Calculated properties

association complex formed by IrF<sub>6</sub> and Ga(CH<sub>3</sub>)<sub>3</sub> in the gas phase before they exchange ligands to yield Ir(CH<sub>3</sub>)F<sub>5</sub> and Ga(CH<sub>3</sub>)<sub>2</sub>F, quartet state
functional: ωB97X-D3(BJ)
Ir-F distance (bond that the reaction breaks): 2.01 Å
Ir-F Mayer bond order (bond that the reaction breaks): 0.42
Ga-C distance (bond that the reaction breaks): 2.40 Å
Ga-C Mayer bond order (bond that the reaction breaks): 0.43
Ir-C distance (bond that the reaction forms): 3.96 Å
Ir-C Mayer bond order (bond that the reaction forms): 0.00

Ge(111):H with one H per top Ge, etch step (*Ge)GeH3 + H(g) → *Ge• + GeH4(g) (H• breaking the last Ge-Ge back bond), lateral cell area of 1.25 nm²
functional: RPBE//r2SCAN+rVV10
remark: not checked against measurements
reaction energy (from the separated reactants to the separated products): -1.41 eV
reaction energy (from the separated reactants to the adsorbed products, before desorption): -1.32 eV
desorption energy of the gaseous product: -0.08 eV

Ir (Fm-3m), randomly placed W atoms on Ir sites, 5.8 per 100 lattice sites, atoms at rest, averaged over directions
functional: LDA + Kubo-Greenwood on PBEsol geometries
remark: spin-orbit coupling, which is left out, would probably raise it
residual resistivity: 12.6 μΩ cm
residual resistivity per defect concentration: 2.2 μΩ cm per % of sites

gas-phase dissociative ionization e⁻ + Ge(OMe)4 → Ge(OMe)3⁺ + OCH3 + 2 e⁻
functional: CCSD(T)//ωB97X-D3(BJ)
remark: not checked against measurements
thermochemical threshold energy at 0 K: 11.03 eV

SiH3 adsorbed on Si-terminated NbSi2(10-12) precovered with 7.8 CH3 per nm², 1.53 nm² cell
functional: RPBE//rev-vdW-DF2
remark: the same calculation in rev-vdW-DF2 missed its lab check on clean surfaces; the surface itself rearranges; the layer rearranges into a higher form than its reference, and a lower one may exist; may include a further rebuilding of the surface
formation energy (against SiH4(g) and H2(g)): 0.35 eV
change in adsorption energy from the clean surface (positive if weaker): 0.75 eV

amorphous In-Ga-Zn oxide (In:Ga:Zn = 1:3:2), Ga atom (bonded to 4 O; 1.90 Å from the defect) at an O vacancy (charge +2; the missing O was bonded to 2 Ga and 1 Zn; nearest metals Ga at 1.9 Å, Zn at 2.6 Å, Ga at 2.6 Å, Ga at 3.3 Å and Zn at 3.4 Å)
functional: r²SCAN
remark: not checked against measurements; a learned potential made the glass; without the cell's charged background, about 0.2 eV higher per unit of positive charge; with the core hole its sign may differ
initial-state Ga 1s binding-energy shift (relative to its element's mean in the defect-free film): 0.43 eV
initial-state Ga 1s binding-energy shift (relative to the same atom without the defect): 0.02 eV

the gas-phase ligand exchange MoO2F2 + BCl3 → MoO2ClF + BCl2F
functional: transition-state theory with Eckart tunneling on PW6B95-D3(BJ)//ωB97X-D3(BJ)
remark: not checked against measurements
log10 of the rate constant in cm³ molecule⁻¹ s⁻¹ (100 °C, high-pressure limit): -16.8
log10 of the rate constant in cm³ molecule⁻¹ s⁻¹ (200 °C, high-pressure limit): -16.3
log10 of the rate constant in cm³ molecule⁻¹ s⁻¹ (300 °C, high-pressure limit): -15.9
log10 of the rate constant in cm³ molecule⁻¹ s⁻¹ (400 °C, high-pressure limit): -15.7

gas-phase abstraction Rh(EtCp)(chd) + F → Rh(cyclo[C(CHCH3)CHCHCHCH])(chd) + HF, chd: 1,3-cyclohexadiene
functional: ωB97X-D3(BJ)
activation entropy at 298 K and 1 bar (from separated reactants, doublet path): -127.2 J/(mol K)
zero-point contribution to the activation enthalpy (from separated reactants, doublet path): -12.7 kJ/mol

HF<sub>2</sub>⁻-mediated Ta–O bond scission in the Ta<sub>2</sub>O<sub>5</sub> model cluster TaO(OH)<sub>2</sub>-OTaO(OH)<sub>2</sub> in water, 1 extra explicit water, etchant concentration 1 mol dm⁻³, route on which the metal binds the new group first
functional: r2SCAN-D4/SMD//B3LYP-D4
remark: this method missed its lab check; includes the metal's uptake of water; the metal may hold too few waters; with so few waters the separated reactants lie too high, so the etchant seems too reactive; forms with a further bridge, which can be much lower, were left out
Gibbs energy of the product complex relative to the separated reactants (25 °C): -84.9 kJ/mol

cubic cobalt monoaluminide (Pm-3m, #221), uniaxial strain ε<sub>zz</sub>, z ⊥ (100), ε<sub>xx</sub> = ε<sub>yy</sub> = ε<sub>xy</sub> = 0
functional: r²SCAN
remark: run without spin, though a magnetic state lies lower at the highest stress; past the first instability in r2SCAN
true tensile stress (at 48% tensile strain): 40.9 GPa
true tensile stress (at 51% tensile strain): 41.3 GPa
true tensile stress (at 54% tensile strain): 41.6 GPa
true tensile stress (at 57% tensile strain): 41.7 GPa
true tensile stress (at 60% tensile strain): 41.7 GPa
true tensile stress (at 63% tensile strain): 41.4 GPa

hydroxylated wurtzite-structure ZnO(10-10) slab with 3.0 on-top OH, 3.0 bridging OH and 3.0 H<sub>2</sub>O per nm², reaction O-H* + BCl3 → O-BCl2* + HCl (first ligand exchange), 1.34 nm² slab cell
functional: r2SCAN+rVV10
remark: not checked against measurements; other bonds change too
adsorption energy before reaction (negative if bound): -1.92 eV
reaction energy (from the separated reactants to the separated products): -0.77 eV

O vacancy with added NH near the interface of SiO2 on the polar faces of 4H-SiC, in a-SiO<sub>2</sub> 0.7 Å from interface 2, the C-face 4H-SiC(000-1)/a-SiO<sub>2</sub> interface
functional: r²SCAN
remark: one site in one model; one charge is only metastable; its rebonding leaves an atom further out short of a bond; the same calculation in HSE06 missed its lab check
transition level above valence band of 4H-SiC (0/-1): 3.71 eV
transition level above valence band of 4H-SiC (0/-2): 3.16 eV

zinc blende Al0.67Sc0.33N with C on 4.17% of the anion sites and O on 4.17% of the anion sites, zero stress, one Al<sub>32</sub>Sc<sub>16</sub>C<sub>2</sub>N<sub>44</sub>O<sub>2</sub> special quasirandom structure (SQS)
functional: LDA
remark: the same calculation in HSE06 missed its lab check
calculated band gap (counting any defect levels): 1.96 eV

Ce-doped orthorhombic Pbcn HfO<sub>2</sub> with 6.25% of cation sites doped, film constrained in plane to the (001) net of the polar phase, biaxially strained by +1%, own lowest-energy orientation, alloy modeled by one Hf<sub>30</sub>Ce<sub>2</sub>O<sub>64</sub> SQS
functional: HSE06 on r2SCAN+rVV10 geometries
remark: not checked against measurements
calculated band gap (counting any defect levels): 3.99 eV

a-In–Ga–Zn–O with cation ratio In:Ga:Zn = 2:1:3, Zn atom (with a share of the trapped electrons; neighbours O at 1.94, 1.97 and 2.35 Å; nearest metal Ga at 2.39 Å; 3.24 Å from the defect) at an O vacancy holding one H (charge -1; as H on metal; the missing O was bonded to 1 In and 3 Zn; nearest metals Zn at 2.0 Å, Zn at 2.2 Å, In at 2.2 Å, Zn at 2.4 Å and Zn at 3.2 Å)
functional: LAK on r2SCAN geometries
remark: such values missed their lab check; a learned potential made the glass; it may ionize in a larger cell; metals trap two of the electrons, and in HSE06 such forms are almost never as stable as charge +1
quadrupole coupling C_Q of ⁶⁷Zn: 28.6 MHz
field-gradient asymmetry η: 0.63

hydroxylated rutile SnO<sub>2</sub>(110) with 4.7 terminal OH and 4.7 bridging OH per nm², reaction OH* + HCOOH → O2CH* + H2O (surface group's replacement), 1.29 nm² slab cell
functional: HSE06-D3(BJ)//r2SCAN+rVV10
remark: not checked against measurements; sensitive to the slab's thickness
adsorption energy before reaction (negative if bound): -0.79 eV
reaction energy (from the separated reactants to the separated products): 0.07 eV
reaction energy (from the separated reactants to the separated products, at the best site found): -0.24 eV
reaction energy (from the separated reactants to the adsorbed products, before desorption): -0.76 eV
desorption energy of the gaseous product: 0.83 eV